AlCuPt (Imma), under 2.5 GPa / PET-OMat-S (machine-learned potential) / volume: 13.5 Å³ per atom
BiLu2Sb (R-3m) / PET-OMat-S (machine-learned potential) (remark: without LO-TO splitting) / top optical phonon: 126 cm⁻¹